When the (110) surface of Cr3CN (space group Cmcm) (7.9 Å film) is calculated with v2-sregTM, the mean density of states in a window of roughly ±0.2 eV centred on E_F is 0.967 states/eV per atom. We ran HISS on a Te-on-S substitution (Te(S)) in Mg4 S1 Se3 (space group Pmn21, orthorhombic) (1 out of 8) and found that its theoretical max. energy gap near E_F is 4.048 eV and its theoretical electronic gap between occupied and empty levels is 4.048 eV.